formula & symmetry & case & theory & remark & computed E$_{g}$ [eV] \\
\hline
Tl$_{4}$InBr$_{5}$ & I4/m, #87 & (100) facet, film 15.5 angstroms in thickness & vdW-DF3-opt1 & - & 1.99 \\
TaNbWSi$_{6}$ & Fmm2, #42 & (100) facet, film 6.9 angstroms in thickness & HSE03 & - & 0.00 \\
Fe$_{2}$Co$_{5}$Si & Pbam, #55 & (100) facet, film 12.0 angstroms in thickness & DFT-HSE06 & - & 0.00 \\
SnGeSe4 & P1 & - & DFT-HSE06 & - & 2.27 \\
Sn$_{2}$HgBi$_{2}$ & P$\bar{1}$, #2 & - & optB86b-vdW & - & 0.00 \\
Nb$_{2}$Sn$_{3}$S$_{7}$Se$_{3}$ & Cm, #8 & - & r2SCAN+D3(BJ) & doubtful: the gap is so narrow that the bands may be crossed or inverted & 0.09 \\
LaNiAs$_{2}$ & P4/nmm, #129 & (100) facet, film 4.0 angstroms in thickness & HSE12 & - & 0.00 \\
Pd3Cu3Sn2 & Pmmm & - & HISS & - & 0.00 \\